Calculated properties

With r²SCAN, we obtain for MgHfRh2 (P4/mmm) a field gradient Vzz (Mg) of 0.02 ×10²¹ V/m², a field gradient Vzz (Hf) of 6.34 ×10²¹ V/m², a field gradient's asymmetry (Hf) of 0.00, a quadrupole coupling size (Hf) of 517 MHz, a highest NQR line (Hf) of 111 MHz and a field gradient Vzz (Rh) of -5.24 ×10²¹ V/m².
With r²SCAN, we obtain for monoclinic Mg₅Ag (Cm, No. 8) a field gradient Vzz (Ag) of -0.83 ×10²¹ V/m² and a field gradient's asymmetry (Ag) of 0.63.
Calculations on 1T-titanium(IV) selenide with r2SCAN+rVV10 yield a field gradient Vzz (Ti) of -2.25 ×10²¹ V/m², a field gradient's asymmetry (Ti) of 0.00, a quadrupole coupling size (Ti) of 13.4 MHz, a highest NQR line (Ti) of 2.88 MHz, a field gradient Vzz (Se) of -3.56 ×10²¹ V/m² and a field gradient's asymmetry (Se) of 0.00.
Calculations on tetragonal AuInSe₂ (I4̄2m, No. 121) with r2SCAN+rVV10 yield a field gradient Vzz (In) of -0.90 ×10²¹ V/m², a field gradient's asymmetry (In) of 0.00, a quadrupole coupling size (In) of 16.9 MHz, a highest NQR line (In) of 2.81 MHz, a field gradient Vzz (Se) of 6.81 ×10²¹ V/m² and a field gradient's asymmetry (Se) of 0.67.
Calculations on trigonal Pu₃Br₇Cl (P3m1, No. 156) with r2SCAN+rVV10 yield a field gradient Vzz (Cl) of -2.00 ×10²¹ V/m², a field gradient's asymmetry (Cl) of 0.10, a quadrupole coupling size (Cl) of 3.96 MHz and a highest NQR line (Cl) of 1.98 MHz.
Calculations on cubic V₄Co₂N (Fd3̄m, No. 227) with r²SCAN yield a field gradient Vzz (Co) of 0.45 ×10²¹ V/m², a field gradient's asymmetry (Co) of 0.00, a quadrupole coupling size (Co) of 4.57 MHz, a highest NQR line (Co) of 0.979 MHz and a field gradient Vzz (N) of 0.02 ×10²¹ V/m².
With r²SCAN, we obtain for hexagonal SrZnOSe (P6₃mc, No. 186) a field gradient Vzz (Se) of -9.12 ×10²¹ V/m² and a field gradient's asymmetry (Se) of 0.00.
Calculations on monoclinic Cs₂PuI₂Cl₄ (C2/m, No. 12) with r2SCAN+U yield a field gradient Vzz (Cs) of 1.67 ×10²¹ V/m², a field gradient's asymmetry (Cs) of 0.29, a quadrupole coupling size (Cs) of 0.138 MHz, a highest NQR line (Cs) of 0.029 MHz, a field gradient Vzz (I) of 18.6 ×10²¹ V/m² and a field gradient's asymmetry (I) of 0.09.
With r²SCAN, we obtain for SrCuAu4In2 (R-3m) a field gradient Vzz (Sr) of -0.10 ×10²¹ V/m², a field gradient's asymmetry (Sr) of 0.00, a quadrupole coupling size (Sr) of 0.760 MHz, a highest NQR line (Sr) of 0.127 MHz, a field gradient Vzz (Cu) of 1.22 ×10²¹ V/m² and a field gradient's asymmetry (Cu) of 0.00.
With r²SCAN, we obtain for rhombohedral Ag₆Zn₂Al₃ (R3̄m, No. 166) a field gradient Vzz (Zn) of -2.40 ×10²¹ V/m², a field gradient's asymmetry (Zn) of 0.00, a quadrupole coupling size (Zn) of 7.07 MHz and a highest NQR line (Zn) of 2.12 MHz.
Calculations on K2BaSnTe4 (I-42m) with r2SCAN+rVV10 yield a field gradient Vzz (K) of -1.59 ×10²¹ V/m², a field gradient's asymmetry (K) of 0.37, a quadrupole coupling size (K) of 2.32 MHz, a highest NQR line (K) of 1.18 MHz, a field gradient Vzz (Ba) of -8.36 ×10²¹ V/m² and a field gradient's asymmetry (Ba) of 0.00.
Calculations on tetragonal Ra₃Bi₂O₆ (I4/mmm, No. 139) with r²SCAN yield a field gradient Vzz (Bi) of -53.2 ×10²¹ V/m², a field gradient's asymmetry (Bi) of 0.00, a quadrupole coupling size (Bi) of 543 MHz and a highest NQR line (Bi) of 90.5 MHz.